LiMnSnS₄ [Imma, no. 74] was studied in r2SCAN meta-GGA, where its mean Bader basin volume V_Bader of Li equals 3.7 Å^3, its mean Bader basin volume V_Bader of Mn equals 10.4 Å^3, its mean Bader basin volume V_Bader of Sn equals 14.4 Å^3 and its mean Bader basin volume V_Bader of S equals 28.2 Å^3.
Nb₆MnSn [Pm-3, no. 200] was studied in r2SCAN meta-GGA, where its mean Bader basin volume V_Bader of Nb equals 17.6 Å^3, its mean Bader basin volume V_Bader of Mn equals 16.1 Å^3 and its mean Bader basin volume V_Bader of Sn equals 22.2 Å^3.
Within r2SCAN meta-GGA, Sc₅Pd₆Cu [Immm, no. 71] is found to have a mean Bader basin volume V_Bader of Sc of 10.5 Å^3, a mean Bader basin volume V_Bader of Pd of 22.8 Å^3 and a mean Bader basin volume V_Bader of Cu of 15.0 Å^3.
Tl2PuI2Br4 [C2/m] was studied in r2SCAN+U, where its mean Bader basin volume V_Bader of Tl equals 35.1 Å^3, its mean Bader basin volume V_Bader of Pu equals 19.8 Å^3, its mean Bader basin volume V_Bader of I equals 49.3 Å^3 and its mean Bader basin volume V_Bader of Br equals 39.4 Å^3.
Within r2SCAN meta-GGA, LaHfSn₃ [P6₃/mmc, no. 194] is found to have a mean Bader basin volume V_Bader of La of 25.1 Å^3, a mean Bader basin volume V_Bader of Hf of 17.0 Å^3 and a mean Bader basin volume V_Bader of Sn of 31.4 Å^3.
TaMnFe [Imma, no. 74] was studied in r2SCAN meta-GGA, where its mean Bader basin volume V_Bader of Ta equals 15.4 Å^3, its mean Bader basin volume V_Bader of Mn equals 12.4 Å^3 and its mean Bader basin volume V_Bader of Fe equals 12.9 Å^3.
CaZn₂Br₆·6H₂O [C2/m, no. 12] was studied in r2SCAN+rVV10, where its mean Bader basin volume V_Bader of Ca equals 12.4 Å^3, its mean Bader basin volume V_Bader of Zn equals 13.7 Å^3, its mean Bader basin volume V_Bader of O equals 19.9 Å^3, its mean Bader basin volume V_Bader of H equals 2.5 Å^3 and its mean Bader basin volume V_Bader of Br equals 38.4 Å^3.
NaTlCd₂Br₆ [C2/c, no. 15] was studied in r2SCAN+rVV10, where its mean Bader basin volume V_Bader of Na equals 9.7 Å^3, its mean Bader basin volume V_Bader of Tl equals 32.4 Å^3, its mean Bader basin volume V_Bader of Cd equals 21.5 Å^3 and its mean Bader basin volume V_Bader of Br equals 42.3 Å^3.
Ba₄BiI₃ [P2/c, no. 13] was studied in r2SCAN+rVV10, where its mean Bader basin volume V_Bader of Ba equals 31.7 Å^3, its mean Bader basin volume V_Bader of Bi equals 60.7 Å^3 and its mean Bader basin volume V_Bader of I equals 52.6 Å^3.
La₇Bi₂SbN₂ [I4/mmm, no. 139] was studied in r2SCAN+rVV10, where its mean Bader basin volume V_Bader of La equals 24.4 Å^3, its mean Bader basin volume V_Bader of Bi equals 50.1 Å^3, its mean Bader basin volume V_Bader of Sb equals 39.2 Å^3 and its mean Bader basin volume V_Bader of N equals 14.3 Å^3.
Within r2SCAN meta-GGA, LiMg₂Tl [Fm-3m, no. 225] is found to have a mean Bader basin volume V_Bader of Li of 4.1 Å^3, a mean Bader basin volume V_Bader of Mg of 9.2 Å^3 and a mean Bader basin volume V_Bader of Tl of 59.9 Å^3.
Ba₂GeIr₃O₁₂ [R-3m, no. 166] was studied in r2SCAN meta-GGA, where its mean Bader basin volume V_Bader of Ba equals 26.7 Å^3, its mean Bader basin volume V_Bader of Ge equals 5.8 Å^3, its mean Bader basin volume V_Bader of Ir equals 11.1 Å^3 and its mean Bader basin volume V_Bader of O equals 12.6 Å^3.
Within r2SCAN+rVV10, C₁₈H₂₀CdN₆O₈ [P-1, no. 2] is found to have a mean Bader basin volume V_Bader of Cd of 15.2 Å^3, a mean Bader basin volume V_Bader of C of 9.1 Å^3, a mean Bader basin volume V_Bader of O of 17.1 Å^3, a mean Bader basin volume V_Bader of N of 12.8 Å^3 and a mean Bader basin volume V_Bader of H of 3.8 Å^3.
Mn₂PdAu₅ [Pbam, no. 55] was studied in r2SCAN meta-GGA, where its mean Bader basin volume V_Bader of Mn equals 11.1 Å^3, its mean Bader basin volume V_Bader of Pd equals 16.4 Å^3 and its mean Bader basin volume V_Bader of Au equals 18.9 Å^3.
YbCN₂ [Pnma, no. 62] was studied in r2SCAN meta-GGA, where its mean Bader basin volume V_Bader of Yb equals 14.9 Å^3, its mean Bader basin volume V_Bader of C equals 7.0 Å^3 and its mean Bader basin volume V_Bader of N equals 16.6 Å^3.
ordered NiGa₀.₂₅Al₀.₇₅ [R3, no. 146] was studied in r2SCAN meta-GGA, where its mean Bader basin volume V_Bader of Ni equals 16.5 Å^3, its mean Bader basin volume V_Bader of Ga equals 12.6 Å^3 and its mean Bader basin volume V_Bader of Al equals 5.8 Å^3.
Within r2SCAN+U+rVV10, Rb3TiBr6 [P21/c] is found to have a mean Bader basin volume V_Bader of Rb of 29.0 Å^3, a mean Bader basin volume V_Bader of Ti of 10.4 Å^3 and a mean Bader basin volume V_Bader of Br of 42.0 Å^3.
NaAlH3BP2O10 [C2/c] was studied in r2SCAN meta-GGA, where its mean Bader basin volume V_Bader of Na equals 8.5 Å^3, its mean Bader basin volume V_Bader of Al equals 3.2 Å^3, its mean Bader basin volume V_Bader of H equals 1.6 Å^3, its mean Bader basin volume V_Bader of B equals 1.1 Å^3, its mean Bader basin volume V_Bader of P equals 2.7 Å^3 and its mean Bader basin volume V_Bader of O equals 14.3 Å^3.
Ba₂PdAuAl₆ [R-3m, no. 166] was studied in r2SCAN meta-GGA, where its mean Bader basin volume V_Bader of Ba equals 28.6 Å^3, its mean Bader basin volume V_Bader of Pd equals 38.6 Å^3, its mean Bader basin volume V_Bader of Au equals 38.6 Å^3 and its mean Bader basin volume V_Bader of Al equals 16.3 Å^3.
NaGaTeO₅ [C2/c, no. 15] was studied in r2SCAN meta-GGA, where its mean Bader basin volume V_Bader of Na equals 8.5 Å^3, its mean Bader basin volume V_Bader of Ga equals 8.7 Å^3, its mean Bader basin volume V_Bader of Te equals 8.3 Å^3 and its mean Bader basin volume V_Bader of O equals 14.7 Å^3.
Within r2SCAN meta-GGA, Ni₆RhPt₃ [P2₁/m, no. 11] is found to have a mean Bader basin volume V_Bader of Ni of 10.2 Å^3, a mean Bader basin volume V_Bader of Rh of 14.3 Å^3 and a mean Bader basin volume V_Bader of Pt of 16.7 Å^3.
BaSrMnTe₃ [Pnma, no. 62] was studied in r2SCAN+rVV10, where its mean Bader basin volume V_Bader of Ba equals 29.1 Å^3, its mean Bader basin volume V_Bader of Sr equals 21.1 Å^3, its mean Bader basin volume V_Bader of Mn equals 16.1 Å^3 and its mean Bader basin volume V_Bader of Te equals 47.3 Å^3.
ScPd₆In [P4/mmm, no. 123] was studied in r2SCAN meta-GGA, where its mean Bader basin volume V_Bader of Sc equals 9.8 Å^3, its mean Bader basin volume V_Bader of Pd equals 17.0 Å^3 and its mean Bader basin volume V_Bader of In equals 14.7 Å^3.
Within r2SCAN+rVV10, KAcNb₆Cl₁₈ [R3, no. 146] is found to have a mean Bader basin volume V_Bader of K of 22.6 Å^3, a mean Bader basin volume V_Bader of Ac of 24.5 Å^3, a mean Bader basin volume V_Bader of Nb of 13.7 Å^3 and a mean Bader basin volume V_Bader of Cl of 28.1 Å^3.
Ag₅Sn₂Te₇ [C2, no. 5] was studied in r2SCAN+rVV10, where its mean Bader basin volume V_Bader of Ag equals 25.1 Å^3, its mean Bader basin volume V_Bader of Sn equals 26.7 Å^3 and its mean Bader basin volume V_Bader of Te equals 39.3 Å^3.
CrN [P6₃/mmc, no. 194] was studied in r2SCAN meta-GGA, where its mean Bader basin volume V_Bader of Cr equals 7.8 Å^3 and its mean Bader basin volume V_Bader of N equals 9.8 Å^3.
Al₂PuCmO₆ [Cm, no. 8] was studied in r2SCAN+U, where its mean Bader basin volume V_Bader of Al equals 3.0 Å^3, its mean Bader basin volume V_Bader of Pu equals 16.3 Å^3, its average QTAIM atomic volume of Cm equals 15.7 Å^3 and its mean Bader basin volume V_Bader of O equals 11.3 Å^3.
Zr₂Pt₄Al₃ [Cmce, no. 64] was studied in r2SCAN meta-GGA, where its mean Bader basin volume V_Bader of Zr equals 13.9 Å^3, its mean Bader basin volume V_Bader of Pt equals 26.2 Å^3 and its mean Bader basin volume V_Bader of Al equals 5.7 Å^3.
BaAu2Zn3 [P6/mmm] was studied in r2SCAN meta-GGA, where its mean Bader basin volume V_Bader of Ba equals 26.1 Å^3, its mean Bader basin volume V_Bader of Au equals 24.0 Å^3 and its mean Bader basin volume V_Bader of Zn equals 17.0 Å^3.
CaZrIr₄Si₄ [P4/mmm, no. 123] was studied in r2SCAN meta-GGA, where its mean Bader basin volume V_Bader of Ca equals 12.3 Å^3, its mean Bader basin volume V_Bader of Zr equals 14.3 Å^3, its mean Bader basin volume V_Bader of Ir equals 21.6 Å^3 and its mean Bader basin volume V_Bader of Si equals 11.8 Å^3.
Within r2SCAN meta-GGA, ordered Sr₀.₇₅Ca₀.₂₅Au [Im-3m, no. 229] is found to have a mean Bader basin volume V_Bader of Sr of 19.0 Å^3, a mean Bader basin volume V_Bader of Ca of 15.0 Å^3 and a mean Bader basin volume V_Bader of Au of 35.2 Å^3.
Ge₃Cl₅F [Cm, no. 8] was studied in r2SCAN+rVV10, where its mean Bader basin volume V_Bader of Ge equals 19.9 Å^3, its mean Bader basin volume V_Bader of Cl equals 30.9 Å^3 and its mean Bader basin volume V_Bader of F equals 16.3 Å^3.